Relaxed structures from a DFT study of CoCl2 adsorbed on Co/Si-terminated CoSi(100) precovered with 5.1 I per nm²

They can include metastable forms and reference structures, such as a clean host or a free molecule. Learned potentials proposed many of the starting structures, and made any amorphous part.

A slab (Cl2Co49I6Si48), relaxed in rev-vdW-DF2 with the first 48 atoms held:
105
Lattice="12.4992 0 0 -3.1248 9.3744 0 0 0 25" pbc="T T F"
Co 0 2.219 6
Co 6.25 2.219 6
Co 3.125 5.344 6
Co 9.374 5.344 6
Co 0 8.469 6
Co 6.25 8.469 6
Si 0.983 0 6.055
Si 7.232 0 6.055
Si 4.107 3.125 6.055
Si 10.357 3.125 6.055
Si 0.983 6.25 6.055
Si 7.232 6.25 6.055
Si 4.687 0.58 6.874
Si 10.937 0.58 6.874
Co 2.468 1.562 6.929
Co 8.718 1.562 6.929
Si 1.562 3.704 6.874
Si 7.812 3.704 6.874
Co -0.657 4.687 6.929
Co 5.593 4.687 6.929
Si -1.562 6.829 6.874
Si 4.687 6.829 6.874
Co 2.468 7.812 6.929
Co 8.718 7.812 6.929
Co 4.687 2.468 8.21
Co 10.937 2.468 8.21
Co 1.562 5.593 8.21
Co 7.812 5.593 8.21
Co -1.562 8.718 8.21
Co 4.687 8.718 8.21
Si 0.58 1.562 8.264
Si 6.829 1.562 8.264
Si 3.704 4.687 8.264
Si 9.954 4.687 8.264
Si 0.58 7.812 8.264
Si 6.829 7.812 8.264
Co 5.344 0 9.139
Co 11.594 0 9.139
Si 3.125 0.983 9.084
Si 9.374 0.983 9.084
Co 2.219 3.125 9.139
Co 8.469 3.125 9.139
Si 0 4.107 9.084
Si 6.25 4.107 9.084
Co -0.906 6.25 9.139
Co 5.344 6.25 9.139
Si 3.125 7.232 9.084
Si 9.374 7.232 9.084
Co 0.008 2.225 10.426
Co 6.275 2.218 10.424
Co 3.133 5.335 10.422
Co 9.4 5.341 10.427
Co 0.018 8.466 10.417
Co 6.268 8.471 10.417
Si 0.992 0.009 10.467
Si 4.115 3.118 10.476
Si 10.362 3.119 10.503
Si 0.986 6.23 10.494
Si 7.242 6.252 10.47
Si 4.109 9.372 10.477
Si 4.713 0.55 11.316
Si 10.94 0.569 11.32
Co 2.492 1.538 11.319
Si 1.573 3.685 11.328
Si 7.837 3.682 11.318
Co 5.612 4.671 11.314
Si -1.544 6.819 11.304
Si 4.702 6.791 11.31
Co 2.481 7.77 11.329
Co 8.709 7.825 11.317
Co 8.717 1.547 11.361
Co -0.644 4.666 11.375
Co 10.951 2.439 12.628
Co 4.731 2.484 12.577
Co 1.588 5.601 12.626
Co 7.851 5.609 12.575
Co 4.698 8.685 12.557
Co -1.529 8.75 12.563
Si 6.827 1.512 12.842
Si 0.586 1.552 12.786
Si 3.693 4.644 12.79
Si 9.971 4.655 12.804
Si 0.572 7.771 12.774
Si 6.823 7.758 12.823
Co 2.244 3.008 13.45
Si 6.331 4.026 13.447
Si 9.448 7.167 13.414
Si 9.368 0.804 13.494
Si 3.246 0.909 13.516
Co 5.348 6.101 13.504
Co -0.941 6.187 13.5
Si 3.217 7.133 13.536
Co 2.207 9.254 13.458
Co 8.492 9.268 13.547
Co 8.474 3.071 13.56
Si 0.107 4.037 13.62
Co 10.298 1.76 15.301
Cl -0.596 3.309 15.667
Cl 8.709 0.239 15.753
I 2.393 8.274 15.845
I 2.825 2.222 15.857
I -1.136 6.736 15.944
I 8.588 3.524 16.018
I 5.573 5.615 15.968
I 8.857 9.333 16.015

A slab (Cl2Co49I6Si48, net moment 1.1 μB), relaxed in rev-vdW-DF2 with the first 48 atoms held:
105
Lattice="12.4992 0 0 -3.1248 9.3744 0 0 0 25" pbc="T T F"
Co 0 2.219 6
Co 6.25 2.219 6
Co 3.125 5.344 6
Co 9.374 5.344 6
Co 0 8.469 6
Co 6.25 8.469 6
Si 0.983 0 6.055
Si 7.232 0 6.055
Si 4.107 3.125 6.055
Si 10.357 3.125 6.055
Si 0.983 6.25 6.055
Si 7.232 6.25 6.055
Si 4.687 0.58 6.874
Si 10.937 0.58 6.874
Co 2.468 1.562 6.929
Co 8.718 1.562 6.929
Si 1.562 3.704 6.874
Si 7.812 3.704 6.874
Co -0.657 4.687 6.929
Co 5.593 4.687 6.929
Si -1.562 6.829 6.874
Si 4.687 6.829 6.874
Co 2.468 7.812 6.929
Co 8.718 7.812 6.929
Co 4.687 2.468 8.21
Co 10.937 2.468 8.21
Co 1.562 5.593 8.21
Co 7.812 5.593 8.21
Co -1.562 8.718 8.21
Co 4.687 8.718 8.21
Si 0.58 1.562 8.264
Si 6.829 1.562 8.264
Si 3.704 4.687 8.264
Si 9.954 4.687 8.264
Si 0.58 7.812 8.264
Si 6.829 7.812 8.264
Co 5.344 0 9.139
Co 11.594 0 9.139
Si 3.125 0.983 9.084
Si 9.374 0.983 9.084
Co 2.219 3.125 9.139
Co 8.469 3.125 9.139
Si 0 4.107 9.084
Si 6.25 4.107 9.084
Co -0.906 6.25 9.139
Co 5.344 6.25 9.139
Si 3.125 7.232 9.084
Si 9.374 7.232 9.084
Co 0.015 2.22 10.398
Co 6.272 2.225 10.433
Co 9.383 5.34 10.415
Co 3.148 5.356 10.43
Co 6.241 8.446 10.441
Co 0.026 8.465 10.422
Si 4.121 3.141 10.479
Si 10.36 3.127 10.476
Si 0.988 6.243 10.48
Si 7.235 6.23 10.492
Si -2.135 9.371 10.456
Si 4.108 9.364 10.51
Si 4.697 0.567 11.316
Si 10.95 0.56 11.288
Co 8.74 1.523 11.344
Co 2.471 1.554 11.283
Si 1.563 3.676 11.305
Si 7.849 3.678 11.317
Co -0.668 4.681 11.317
Si -1.553 6.791 11.322
Si 4.69 6.827 11.345
Co 8.755 7.775 11.308
Co 5.594 4.697 11.405
Co 2.479 7.804 11.354
Co 4.707 2.465 12.574
Co 10.996 2.497 12.567
Co 1.564 5.543 12.576
Co 7.853 5.584 12.61
Co -1.545 8.727 12.551
Si 6.888 7.739 12.739
Si 0.538 7.793 12.747
Co 4.702 8.707 12.711
Si 0.578 1.519 12.767
Si 6.81 1.528 12.797
Si 3.7 4.629 12.825
Si 9.969 4.643 12.858
Co 8.478 9.274 13.404
Si 3.137 0.943 13.464
Si 9.562 0.943 13.512
Co 2.208 2.996 13.458
Co 8.49 2.977 13.473
Si 0.062 4 13.504
Si 6.394 3.986 13.522
Co -0.893 6.134 13.545
Si 3.092 7.039 13.505
Si 9.456 7.155 13.519
Co 2.153 9.277 13.541
Co 5.294 6.262 13.621
Co 1.276 7.112 14.847
I 5.098 8.393 15.287
Cl -0.654 6.24 15.726
I 1.196 3.08 15.809
I 5.401 4.666 15.788
I 8.888 8.421 15.826
I 4.263 0.175 15.874
I 8.844 2.689 15.967
Cl 2.528 6.468 16.578

A slab (Cl2Co49I6Si48), relaxed in rev-vdW-DF2 with the first 48 atoms held:
105
Lattice="12.4992 0 0 -3.1248 9.3744 0 0 0 25" pbc="T T F"
Co 0 2.219 6
Co 6.25 2.219 6
Co 3.125 5.344 6
Co 9.374 5.344 6
Co 0 8.469 6
Co 6.25 8.469 6
Si 0.983 0 6.055
Si 7.232 0 6.055
Si 4.107 3.125 6.055
Si 10.357 3.125 6.055
Si 0.983 6.25 6.055
Si 7.232 6.25 6.055
Si 4.687 0.58 6.874
Si 10.937 0.58 6.874
Co 2.468 1.562 6.929
Co 8.718 1.562 6.929
Si 1.562 3.704 6.874
Si 7.812 3.704 6.874
Co -0.657 4.687 6.929
Co 5.593 4.687 6.929
Si -1.562 6.829 6.874
Si 4.687 6.829 6.874
Co 2.468 7.812 6.929
Co 8.718 7.812 6.929
Co 4.687 2.468 8.21
Co 10.937 2.468 8.21
Co 1.562 5.593 8.21
Co 7.812 5.593 8.21
Co -1.562 8.718 8.21
Co 4.687 8.718 8.21
Si 0.58 1.562 8.264
Si 6.829 1.562 8.264
Si 3.704 4.687 8.264
Si 9.954 4.687 8.264
Si 0.58 7.812 8.264
Si 6.829 7.812 8.264
Co 5.344 0 9.139
Co 11.594 0 9.139
Si 3.125 0.983 9.084
Si 9.374 0.983 9.084
Co 2.219 3.125 9.139
Co 8.469 3.125 9.139
Si 0 4.107 9.084
Si 6.25 4.107 9.084
Co -0.906 6.25 9.139
Co 5.344 6.25 9.139
Si 3.125 7.232 9.084
Si 9.374 7.232 9.084
Co 0.024 2.229 10.416
Co 6.269 2.23 10.412
Co 9.379 5.34 10.416
Co 3.155 5.353 10.413
Co 0.017 8.47 10.41
Co 6.262 8.465 10.422
Si 0.989 0.005 10.481
Si 4.114 3.135 10.485
Si 10.363 3.115 10.479
Si 0.991 6.241 10.474
Si 7.231 6.236 10.5
Si 4.111 9.362 10.487
Si 4.689 0.555 11.307
Si 10.965 0.555 11.31
Co 8.741 1.516 11.33
Co 2.454 1.571 11.33
Si 1.588 3.686 11.332
Si 7.828 3.677 11.322
Co -0.646 4.66 11.319
Si -1.552 6.808 11.306
Si 4.7 6.802 11.347
Co 2.479 7.78 11.331
Co 8.741 7.785 11.317
Co 5.59 4.67 11.387
Co 4.709 2.452 12.553
Co 10.994 2.477 12.573
Co 1.603 5.58 12.555
Co 7.853 5.603 12.618
Co -1.516 8.743 12.581
Co 4.724 8.723 12.597
Si 6.824 1.522 12.79
Si 9.947 4.631 12.776
Si 0.571 7.754 12.778
Si 6.837 7.782 12.788
Si 0.597 1.532 12.854
Si 3.734 4.659 12.934
Co 8.503 2.997 13.427
Co 2.206 9.271 13.445
Si 3.194 0.912 13.496
Si 9.516 0.89 13.524
Si 0.073 4.048 13.512
Co -0.935 6.154 13.451
Co 5.387 6.167 13.547
Si 9.48 7.173 13.5
Co 8.488 9.254 13.451
Co 2.231 3.034 13.598
Si 6.399 4.002 13.582
Si 3.207 7.196 13.574
Co 4.018 4.791 15.341
Cl 5.655 3.324 15.611
Cl 2.529 6.39 15.597
I 8.836 1.99 15.841
I -0.954 5.216 15.837
I 1.216 9.372 15.809
I 8.865 8.612 15.902
I 5.779 6.58 16.012
I 2.266 3.096 16.139

A slab (Cl2Co49I6Si48, net moment 2.1 μB), relaxed in rev-vdW-DF2 with the first 48 atoms held:
105
Lattice="12.4992 0 0 -3.1248 9.3744 0 0 0 25" pbc="T T F"
Co 0 2.219 6
Co 6.25 2.219 6
Co 3.125 5.344 6
Co 9.374 5.344 6
Co 0 8.469 6
Co 6.25 8.469 6
Si 0.983 0 6.055
Si 7.232 0 6.055
Si 4.107 3.125 6.055
Si 10.357 3.125 6.055
Si 0.983 6.25 6.055
Si 7.232 6.25 6.055
Si 4.687 0.58 6.874
Si 10.937 0.58 6.874
Co 2.468 1.562 6.929
Co 8.718 1.562 6.929
Si 1.562 3.704 6.874
Si 7.812 3.704 6.874
Co -0.657 4.687 6.929
Co 5.593 4.687 6.929
Si -1.562 6.829 6.874
Si 4.687 6.829 6.874
Co 2.468 7.812 6.929
Co 8.718 7.812 6.929
Co 4.687 2.468 8.21
Co 10.937 2.468 8.21
Co 1.562 5.593 8.21
Co 7.812 5.593 8.21
Co -1.562 8.718 8.21
Co 4.687 8.718 8.21
Si 0.58 1.562 8.264
Si 6.829 1.562 8.264
Si 3.704 4.687 8.264
Si 9.954 4.687 8.264
Si 0.58 7.812 8.264
Si 6.829 7.812 8.264
Co 5.344 0 9.139
Co 11.594 0 9.139
Si 3.125 0.983 9.084
Si 9.374 0.983 9.084
Co 2.219 3.125 9.139
Co 8.469 3.125 9.139
Si 0 4.107 9.084
Si 6.25 4.107 9.084
Co -0.906 6.25 9.139
Co 5.344 6.25 9.139
Si 3.125 7.232 9.084
Si 9.374 7.232 9.084
Co 0.006 2.209 10.41
Co 6.272 2.224 10.44
Co 3.143 5.344 10.417
Co 9.365 5.33 10.444
Co 0.018 8.468 10.408
Co 6.274 8.465 10.418
Si 4.109 3.127 10.479
Si 10.361 3.117 10.483
Si 7.232 6.237 10.509
Si 0.991 6.255 10.476
Si -2.135 9.361 10.475
Si 4.122 9.369 10.464
Si 4.686 0.553 11.305
Si 10.968 0.554 11.303
Co 2.467 1.539 11.311
Si 1.564 3.684 11.304
Co -0.624 4.658 11.308
Si -1.538 6.812 11.302
Si 4.684 6.802 11.315
Co 2.463 7.823 11.324
Co 8.724 1.561 11.366
Si 7.81 3.694 11.362
Co 5.61 4.669 11.351
Co 8.74 7.774 11.353
Co 4.664 2.422 12.573
Co 10.959 2.469 12.594
Co 1.596 5.626 12.575
Co -1.497 8.745 12.581
Co 4.713 8.701 12.559
Si 6.849 1.477 12.727
Si 10.005 4.634 12.741
Co 7.81 5.571 12.712
Si 0.559 1.517 12.774
Si 3.666 4.637 12.775
Si 0.597 7.784 12.849
Si 6.814 7.778 12.772
Co 2.174 3.029 13.444
Co -0.896 6.149 13.423
Si 3.156 0.92 13.512
Si 9.502 0.852 13.464
Si 0.1 4.046 13.525
Co 5.285 6.157 13.497
Si 3.152 7.199 13.513
Si 9.555 7.192 13.519
Co 8.483 9.242 13.481
Co 2.203 9.302 13.541
Co 8.449 3.144 13.626
Si 6.126 4.04 13.551
Co 6.191 2.164 14.806
I 8.211 5.5 15.318
Cl 5.355 0.196 15.718
I 8.591 1.649 15.798
I 2.351 2.167 15.83
I 4.217 6.43 15.82
I -0.482 5.27 15.865
I 8.721 9.191 15.971
Cl 5.803 3.387 16.641

A slab (Cl2Co49I6Si48, net moment 1.5 μB), relaxed in rev-vdW-DF2 with the first 48 atoms held:
105
Lattice="12.4992 0 0 -3.1248 9.3744 0 0 0 25" pbc="T T F"
Co 0 2.219 6
Co 6.25 2.219 6
Co 3.125 5.344 6
Co 9.374 5.344 6
Co 0 8.469 6
Co 6.25 8.469 6
Si 0.983 0 6.055
Si 7.232 0 6.055
Si 4.107 3.125 6.055
Si 10.357 3.125 6.055
Si 0.983 6.25 6.055
Si 7.232 6.25 6.055
Si 4.687 0.58 6.874
Si 10.937 0.58 6.874
Co 2.468 1.562 6.929
Co 8.718 1.562 6.929
Si 1.562 3.704 6.874
Si 7.812 3.704 6.874
Co -0.657 4.687 6.929
Co 5.593 4.687 6.929
Si -1.562 6.829 6.874
Si 4.687 6.829 6.874
Co 2.468 7.812 6.929
Co 8.718 7.812 6.929
Co 4.687 2.468 8.21
Co 10.937 2.468 8.21
Co 1.562 5.593 8.21
Co 7.812 5.593 8.21
Co -1.562 8.718 8.21
Co 4.687 8.718 8.21
Si 0.58 1.562 8.264
Si 6.829 1.562 8.264
Si 3.704 4.687 8.264
Si 9.954 4.687 8.264
Si 0.58 7.812 8.264
Si 6.829 7.812 8.264
Co 5.344 0 9.139
Co 11.594 0 9.139
Si 3.125 0.983 9.084
Si 9.374 0.983 9.084
Co 2.219 3.125 9.139
Co 8.469 3.125 9.139
Si 0 4.107 9.084
Si 6.25 4.107 9.084
Co -0.906 6.25 9.139
Co 5.344 6.25 9.139
Si 3.125 7.232 9.084
Si 9.374 7.232 9.084
Co 0.014 2.231 10.41
Co 6.28 2.209 10.403
Si 4.124 3.103 10.441
Co 3.137 5.344 10.425
Co 9.365 5.351 10.444
Co 0.014 8.46 10.407
Co 6.256 8.467 10.425
Si 0.987 -0.001 10.475
Si 10.356 3.132 10.482
Si 7.225 6.232 10.54
Si 0.994 6.253 10.491
Si 4.109 9.358 10.487
Si 4.687 0.509 11.311
Si 10.959 0.58 11.301
Co 8.741 1.526 11.326
Co 2.452 1.557 11.308
Si 1.568 3.693 11.3
Si 7.826 3.681 11.333
Co 5.641 4.621 11.324
Co -0.661 4.699 11.32
Si -1.553 6.819 11.317
Co 2.488 7.775 11.347
Si 4.681 6.8 11.352
Co 8.726 7.803 11.362
Co 4.691 2.398 12.501
Co 10.98 2.486 12.583
Si 3.757 4.617 12.645
Co 1.589 5.559 12.611
Co -1.492 8.741 12.575
Co 4.719 8.755 12.616
Co 7.875 5.578 12.736
Si 6.803 1.5 12.774
Si 0.611 1.551 12.81
Si 9.972 4.614 12.818
Si 0.602 7.734 12.807
Si 6.819 7.88 12.75
Co 8.434 2.996 13.448
Co 5.429 6.193 13.412
Si 3.183 0.93 13.522
Si 9.49 0.926 13.546
Co 2.237 3.052 13.48
Si 0.045 4.046 13.461
Co -0.941 6.142 13.546
Si 9.488 7.235 13.503
Co 2.202 9.246 13.494
Co 8.513 9.329 13.498
Si 6.26 3.909 13.557
Si 3.342 7.293 13.793
Co 3.294 5.19 14.707
I 7.52 6.22 15.318
Cl 5.237 3.789 15.551
I 4.351 0.189 15.83
I 12.111 0.332 15.936
I 8.616 2.044 15.851
I 1.742 3.464 15.919
I -1.088 6.304 16.017
Cl 3.564 6.892 16.172

A slab (Cl2Co49I6Si48, net moment 3.4 μB), relaxed in rev-vdW-DF2 with the first 48 atoms held:
105
Lattice="12.4992 0 0 -3.1248 9.3744 0 0 0 25" pbc="T T F"
Co 0 2.219 6
Co 6.25 2.219 6
Co 3.125 5.344 6
Co 9.374 5.344 6
Co 0 8.469 6
Co 6.25 8.469 6
Si 0.983 0 6.055
Si 7.232 0 6.055
Si 4.107 3.125 6.055
Si 10.357 3.125 6.055
Si 0.983 6.25 6.055
Si 7.232 6.25 6.055
Si 4.687 0.58 6.874
Si 10.937 0.58 6.874
Co 2.468 1.562 6.929
Co 8.718 1.562 6.929
Si 1.562 3.704 6.874
Si 7.812 3.704 6.874
Co -0.657 4.687 6.929
Co 5.593 4.687 6.929
Si -1.562 6.829 6.874
Si 4.687 6.829 6.874
Co 2.468 7.812 6.929
Co 8.718 7.812 6.929
Co 4.687 2.468 8.21
Co 10.937 2.468 8.21
Co 1.562 5.593 8.21
Co 7.812 5.593 8.21
Co -1.562 8.718 8.21
Co 4.687 8.718 8.21
Si 0.58 1.562 8.264
Si 6.829 1.562 8.264
Si 3.704 4.687 8.264
Si 9.954 4.687 8.264
Si 0.58 7.812 8.264
Si 6.829 7.812 8.264
Co 5.344 0 9.139
Co 11.594 0 9.139
Si 3.125 0.983 9.084
Si 9.374 0.983 9.084
Co 2.219 3.125 9.139
Co 8.469 3.125 9.139
Si 0 4.107 9.084
Si 6.25 4.107 9.084
Co -0.906 6.25 9.139
Co 5.344 6.25 9.139
Si 3.125 7.232 9.084
Si 9.374 7.232 9.084
Co 0.016 2.218 10.42
Co 6.265 2.216 10.417
Co 3.139 5.341 10.421
Co 9.391 5.342 10.419
Co 0.017 8.467 10.42
Co 6.266 8.467 10.42
Si 0.992 0 10.479
Si 4.114 3.118 10.484
Si 10.36 3.119 10.486
Si 0.993 6.246 10.483
Si 7.234 6.24 10.486
Si 4.114 9.365 10.485
Si 10.949 0.55 11.324
Si 4.7 0.556 11.321
Co 2.483 1.538 11.336
Co 8.736 1.53 11.334
Si 1.578 3.685 11.319
Si 7.826 3.678 11.319
Co -0.65 4.679 11.328
Co 5.611 4.657 11.335
Si -1.545 6.811 11.311
Si 4.702 6.803 11.325
Co 2.491 7.786 11.332
Co 8.726 7.8 11.32
Co 4.718 2.487 12.588
Co 10.968 2.457 12.588
Co 1.601 5.623 12.599
Co 7.846 5.604 12.592
Co -1.518 8.727 12.585
Co 4.729 8.736 12.592
Si 0.574 1.498 12.794
Si 6.811 1.519 12.784
Si 3.69 4.64 12.787
Si 9.952 4.625 12.817
Si 0.576 7.767 12.792
Si 6.82 7.761 12.819
Si 0.094 4.03 13.447
Si 9.471 7.14 13.43
Si 3.241 0.921 13.544
Si 9.474 0.904 13.541
Co 2.185 3.027 13.48
Co 8.457 3.018 13.459
Si 6.361 4.035 13.547
Co -0.919 6.126 13.522
Co 5.324 6.146 13.47
Si 3.243 7.176 13.546
Co 8.48 9.219 13.531
Co 2.208 9.268 13.469
I 2.531 2.114 15.869
I 8.722 2.142 15.861
I 5.614 5.199 15.856
I 2.551 8.453 15.876
I -0.626 6.116 16.015
I 8.688 9.134 16.04
Co -2.422 7.382 17.397
Cl 8.712 5.875 18.03
Cl -1.26 8.617 18.69

A slab (Cl2Co49I6Si48, net moment 3.4 μB), relaxed in rev-vdW-DF2 with the first 48 atoms held:
105
Lattice="12.4992 0 0 -3.1248 9.3744 0 0 0 25" pbc="T T F"
Co 0 2.219 6
Co 6.25 2.219 6
Co 3.125 5.344 6
Co 9.374 5.344 6
Co 0 8.469 6
Co 6.25 8.469 6
Si 0.983 0 6.055
Si 7.232 0 6.055
Si 4.108 3.125 6.055
Si 10.357 3.125 6.055
Si 0.983 6.25 6.055
Si 7.232 6.25 6.055
Si 4.687 0.58 6.874
Si 10.937 0.58 6.874
Co 2.468 1.562 6.929
Co 8.718 1.562 6.929
Si 1.562 3.704 6.874
Si 7.812 3.704 6.874
Co -0.657 4.687 6.929
Co 5.593 4.687 6.929
Si -1.562 6.829 6.874
Si 4.687 6.829 6.874
Co 2.468 7.812 6.929
Co 8.718 7.812 6.929
Co 4.687 2.468 8.21
Co 10.937 2.468 8.21
Co 1.562 5.593 8.21
Co 7.812 5.593 8.21
Co -1.562 8.718 8.21
Co 4.687 8.718 8.21
Si 0.58 1.562 8.264
Si 6.829 1.562 8.264
Si 3.704 4.687 8.264
Si 9.954 4.687 8.264
Si 0.58 7.812 8.264
Si 6.829 7.812 8.264
Co 5.344 0 9.138
Co 11.594 0 9.138
Si 3.125 0.983 9.084
Si 9.374 0.983 9.084
Co 2.219 3.125 9.138
Co 8.469 3.125 9.138
Si 0 4.108 9.084
Si 6.25 4.108 9.084
Co -0.906 6.25 9.138
Co 5.344 6.25 9.138
Si 3.125 7.232 9.084
Si 9.374 7.232 9.084
Co 0.015 2.218 10.42
Co 6.265 2.216 10.417
Co 3.139 5.341 10.421
Co 9.39 5.342 10.419
Co 0.017 8.467 10.42
Co 6.266 8.467 10.42
Si 0.991 0 10.479
Si 4.114 3.118 10.484
Si 10.36 3.119 10.486
Si 0.993 6.246 10.483
Si 7.234 6.241 10.486
Si 4.114 9.365 10.484
Si 10.949 0.55 11.324
Si 4.7 0.556 11.32
Co 2.483 1.538 11.336
Co 8.736 1.53 11.333
Si 1.577 3.685 11.319
Si 7.826 3.678 11.319
Co -0.65 4.679 11.328
Co 5.611 4.657 11.335
Si -1.545 6.812 11.311
Si 4.701 6.803 11.324
Co 2.491 7.786 11.332
Co 8.726 7.8 11.32
Co 4.718 2.487 12.588
Co 10.968 2.457 12.588
Co 1.601 5.623 12.599
Co 7.845 5.604 12.592
Co -1.518 8.727 12.585
Co 4.729 8.737 12.592
Si 0.574 1.497 12.794
Si 6.81 1.52 12.784
Si 3.69 4.639 12.787
Si 9.952 4.625 12.817
Si 0.576 7.768 12.791
Si 6.819 7.761 12.818
Si 0.094 4.03 13.447
Si 9.471 7.14 13.43
Si 3.241 0.921 13.544
Si 9.474 0.905 13.541
Co 2.184 3.026 13.48
Co 8.456 3.018 13.459
Si 6.36 4.035 13.546
Co -0.918 6.126 13.522
Co 5.323 6.146 13.469
Si 3.243 7.176 13.545
Co 8.479 9.219 13.53
Co 2.208 9.268 13.469
I 2.529 2.111 15.869
I 8.723 2.144 15.861
I 5.608 5.197 15.854
I 2.554 8.456 15.876
I -0.622 6.12 16.014
I 8.683 9.127 16.04
Co -2.438 7.362 17.391
Cl 8.701 5.838 17.995
Cl -1.296 8.591 18.708

A slab (Co48I6Si48), relaxed in rev-vdW-DF2 with the first 48 atoms held:
102
Lattice="12.4992 0 0 -3.1248 9.3744 0 0 0 25" pbc="T T F"
Co 0 2.219 6
Co 6.25 2.219 6
Co 3.125 5.344 6
Co 9.374 5.344 6
Co 0 8.469 6
Co 6.25 8.469 6
Si 0.983 0 6.055
Si 7.232 0 6.055
Si 4.107 3.125 6.055
Si 10.357 3.125 6.055
Si 0.983 6.25 6.055
Si 7.232 6.25 6.055
Si 4.687 0.58 6.874
Si 10.937 0.58 6.874
Co 2.468 1.562 6.929
Co 8.718 1.562 6.929
Si 1.562 3.704 6.874
Si 7.812 3.704 6.874
Co -0.657 4.687 6.929
Co 5.593 4.687 6.929
Si -1.562 6.829 6.874
Si 4.687 6.829 6.874
Co 2.468 7.812 6.929
Co 8.718 7.812 6.929
Co 4.687 2.468 8.21
Co 10.937 2.468 8.21
Co 1.562 5.593 8.21
Co 7.812 5.593 8.21
Co -1.562 8.718 8.21
Co 4.687 8.718 8.21
Si 0.58 1.562 8.264
Si 6.829 1.562 8.264
Si 3.704 4.687 8.264
Si 9.954 4.687 8.264
Si 0.58 7.812 8.264
Si 6.829 7.812 8.264
Co 5.344 0 9.139
Co 11.594 0 9.139
Si 3.125 0.983 9.084
Si 9.374 0.983 9.084
Co 2.219 3.125 9.139
Co 8.469 3.125 9.139
Si 0 4.107 9.084
Si 6.25 4.107 9.084
Co -0.906 6.25 9.139
Co 5.344 6.25 9.139
Si 3.125 7.232 9.084
Si 9.374 7.232 9.084
Co 0.016 2.208 10.401
Co 6.267 2.227 10.431
Co 9.38 5.335 10.422
Co 3.145 5.359 10.429
Co 6.244 8.448 10.447
Co 0.019 8.467 10.413
Si 4.115 3.139 10.48
Si 10.358 3.115 10.474
Si 0.985 6.248 10.469
Si 7.234 6.235 10.497
Si -2.134 9.367 10.478
Si 4.112 9.37 10.504
Si 4.684 0.562 11.325
Si 10.96 0.555 11.298
Co 2.472 1.547 11.31
Co 8.744 1.525 11.344
Si 1.561 3.672 11.307
Si 7.843 3.681 11.318
Co -0.656 4.652 11.284
Si -1.555 6.799 11.294
Si 4.693 6.837 11.35
Co 2.488 7.811 11.323
Co 8.758 7.776 11.32
Co 5.58 4.703 11.398
Co 4.704 2.473 12.577
Co 11.005 2.499 12.57
Co 1.554 5.573 12.563
Co 7.826 5.585 12.616
Co -1.512 8.719 12.583
Co 4.721 8.739 12.724
Si 0.588 1.518 12.792
Si 6.805 1.537 12.775
Si 3.687 4.639 12.818
Si 9.948 4.646 12.85
Si 6.884 7.735 12.758
Si 0.576 7.773 12.793
Co -0.921 6.168 13.397
Si 3.061 7.098 13.441
Co 8.48 9.267 13.434
Si 3.184 0.947 13.527
Si 9.569 0.956 13.508
Co 2.205 3.01 13.468
Co 8.475 2.986 13.473
Si 6.367 3.987 13.515
Si 0.051 4.053 13.489
Si 9.485 7.145 13.528
Co 2.195 9.25 13.51
Co 5.26 6.258 13.635
I 5.023 8.275 15.355
I 1.263 3.412 15.838
I 5.403 4.637 15.833
I 4.318 0.152 15.886
I 8.93 8.447 15.866
I 8.84 2.57 15.952
